Simulation summary

gas-phase reaction Mo((CH3)3CN)2(N(CH3)2)2 + SiH3OH → Mo((CH3)3CN)2(N(CH3)2)(OSiH3) + HN(CH3)2, second reactant: a molecular model of a lone silanol, in its smallest model; surface modeled: silica by PBE0-D3(BJ)//ωB97X-D3(BJ) (remark: not checked against measurements) -> ΔH‡ (298 K, singlet path, vs. separated reactants) -18.4 kJ/mol
gas-phase reaction Ir[MeC(NMe)2](CO)2 + Cl → Ir(CH3NC(CH2)NCH3)(CO)2 + HCl, Me-amd: N,N'-dimethylacetamidinate by PBE0-D3(BJ)//ωB97X-D3(BJ) (remark: the same calculation in ωB97M-V missed its lab check on activation energies; the saddle lies below the separated products) -> activation enthalpy at 298 K relative to the separated reactants on the doublet surface -46.2 kJ/mol